Computed values

| compound | symmetry | method | remark | avg. Fermi velocity v_F [10⁵ m/s] |
|---|---|---|---|---|
| Zn | Fm-3m | optB88-vdW | doubtful | 14.46 |